- Ca3W2N6 (space group I4/mmm), -1% biaxial strain in the (001) plane: r²SCAN strain perpendicular to the (001) plane 0.782 %
- LaCdIn5 (space group P4/mmm): rev-vdW-DF2 (remark: doubtful) density of states N(E) averaged over approximately E_F ± 0.2 eV 0.387 states/eV per atom